Computed values

Sr$_{5}$Cu$_{2}$Zn$_{5}$ (space group C2/m, No. 12) by r²SCAN -> average Bader volume of Sr 22.2 Å^3, average Bader volume of Cu 25.0 Å^3, average Bader volume of Zn 33.5 Å^3
PdNTe (space group P2$_{1}$/c, No. 14) by r²SCAN+rVV10 -> average Bader volume of Pd 17.1 Å^3, average Bader volume of N 18.8 Å^3, average Bader volume of Te 30.8 Å^3
PdV$_{2}$S$_{5}$ (space group C2/m, No. 12) by r²SCAN -> average Bader volume of Pd 17.0 Å^3, average Bader volume of V 8.7 Å^3, average Bader volume of S 21.3 Å^3
Rb3MnH5 (space group I4/mcm) by r²SCAN -> average Bader volume of Rb 29.7 Å^3, average Bader volume of Mn 18.4 Å^3, average Bader volume of H 16.2 Å^3
Ca$_{4}$Ta$_{6}$O$_{19}$ (space group I23, No. 197) by r²SCAN -> average Bader volume of Ca 13.4 Å^3, average Bader volume of Ta 8.8 Å^3, average Bader volume of O 15.0 Å^3
TiPd6Cu (space group P4/mmm) by r²SCAN -> average Bader volume of Ti 9.4 Å^3, average Bader volume of Pd 15.8 Å^3, average Bader volume of Cu 11.5 Å^3
NbFeAs (space group F-43m) by r²SCAN -> average Bader volume of Nb 14.0 Å^3, average Bader volume of Fe 12.4 Å^3, average Bader volume of As 19.0 Å^3
NpPN (space group Cmcm, No. 63) by r²SCAN -> average Bader volume of Np 17.1 Å^3, average Bader volume of P 19.6 Å^3, average Bader volume of N 11.1 Å^3
Ba2CuReO6 (space group R-3m) by r²SCAN -> average Bader volume of Ba 22.3 Å^3, average Bader volume of Cu 10.2 Å^3, average Bader volume of Re 8.6 Å^3, average Bader volume of O 12.6 Å^3
Sc$_{4}$CoNi$_{2}$Zn (space group R-3m, No. 166) by r²SCAN -> average Bader volume of Sc 11.2 Å^3, average Bader volume of Co 21.1 Å^3, average Bader volume of Ni 21.9 Å^3, average Bader volume of Zn 21.4 Å^3
C$_{12}$H$_{15}$N$_{2}$O$_{4}$Re (space group P-1, No. 2) by r²SCAN+rVV10 -> average Bader volume of N 11.5 Å^3, average Bader volume of H 6.1 Å^3, average Bader volume of Re 12.1 Å^3, average Bader volume of C 10.3 Å^3, average Bader volume of O 18.5 Å^3
WSeS (tungsten sulfide selenide) (space group P-3m1, No. 164) by r²SCAN+rVV10 -> average Bader volume of W 13.4 Å^3, average Bader volume of Se 23.1 Å^3, average Bader volume of S 21.5 Å^3
alpha-trilithium borate by r²SCAN -> average Bader volume of Li 2.9 Å^3, average Bader volume of B 1.5 Å^3, average Bader volume of O 16.6 Å^3
Ni3Rh2Ga8 (space group Cmmm) by r²SCAN -> average Bader volume of Ni 13.3 Å^3, average Bader volume of Rh 19.2 Å^3, average Bader volume of Ga 14.1 Å^3
Zr$_{2}$CoIrBi$_{2}$ (space group Pm, No. 6) by r²SCAN -> average Bader volume of Zr 15.3 Å^3, average Bader volume of Co 17.0 Å^3, average Bader volume of Ir 25.2 Å^3, average Bader volume of Bi 26.8 Å^3
Pd$_{5}$Au$_{4}$In (space group P4/mmm, No. 123) by r²SCAN -> average Bader volume of Pd 15.7 Å^3, average Bader volume of Au 17.8 Å^3, average Bader volume of In 14.8 Å^3